First-principles data

crystal & symmetry & system & method & result \\
\hline
monoclinic Y-Ir-Ga compound Y$_3$Ir$_2$Ga$_9$ & No. 12 & substitutional silicon impurity at the gallium site (8-fold site), 1 in 18 & optPBE-vdW & density of states within about 0.4 eV of the Fermi energy 0.267 states/eV per atom \\
RhPt2CuAl8 & P422 & - & PBEsol+DMFT & largest local d moment surviving at long times in the paramagnet 0.033 μ_B; maximum short-time (τ = 0) d-shell moment 1.087 μ_B \\
triclinic cadmium zinc sulfide (Cd$_5$Zn$_2$S$_7$) & No. 1 & - & DFT (r2SCAN) & a-axis length 4.034 angstrom; unit-cell edge length b 6.997 angstrom; unit-cell edge length c 12.27 angstrom \\
monoclinic GaSi$_3$C$_3$N & No. 6 & substitutional zinc impurity at the gallium site, 1 in 4 & DFT (r2SCAN) & net spin magnetic moment per cell 0.998 μ_B; maximum local spin moment 0.256 μ_B \\